Simulation summary

Within HSE06, Na2CaUS4 (I-4m2) is found to have a calculated band gap of 2.46 eV.
Within r2SCAN, Ba3AgGa4 (Pmmn) is found to have a calculated band gap of 0.00 eV.